Simulation summary

AlIn<sub>2</sub>PdPt<sub>2</sub>Zr<sub>3</sub> (Amm2, No. 38) by r2SCAN meta-GGA -> formation energy -0.93 eV per atom
BaPd<sub>4</sub>Si<sub>12</sub> (Im-3, No. 204) by r2SCAN meta-GGA -> N(E<sub>F</sub>) 0.50 per eV per atom
GePtSr (I4<sub>1</sub>md, No. 109) by r2SCAN meta-GGA -> reflection dip wavelength λ<sub>dip</sub> 570 nm, reflectivity at the dip wavelength 43 %
Cu<sub>9</sub>In<sub>2</sub>Ti (R-3m, No. 166) by r2SCAN meta-GGA -> worst-axis resistivity scaling figure of merit ρ<sub>0</sub> × λ 18.9 ×10⁻¹⁶ Ω m²
Te<sub>2</sub>V (R-3m, No. 166) by r²SCAN+rVV10 -> NN V–Te separation 2.71 Å
La2Pt2Cu (Immm) by r2SCAN meta-GGA -> CIELAB lightness L* 74, color coordinate a* 3, b* coordinate in CIELAB colour space 4, colour coordinate C* (CIELAB) 4
AgSi<sub>3</sub>Sr<sub>2</sub>Zn<sub>4</sub> (P-4m2, No. 115) by r2SCAN meta-GGA -> reflectance at 450 nm 53 %, reflectance at 550 nm 49 %, reflectance at 633 nm 45 %, reflectance at 650 nm 45 %
Ag<sub>5</sub>BaGa<sub>2</sub> (Immm, No. 71) by r2SCAN meta-GGA -> CIELAB lightness L* 89, color coordinate a* -1, b* coordinate in CIELAB colour space 10, colour coordinate C* (CIELAB) 10